{"formula": "the gas-phase reaction SiH3CH2CHCH2 → SiH3CHCHCH2 + H", "xc": "a collision-limit estimate on ωB97M(2)//PBE0-D3(BJ) with Lindemann falloff", "remark": "not checked against measurements", "log10 of the upper limit to the rate constant in s⁻¹ at 300 °C in 100 Pa of N₂": -16.2}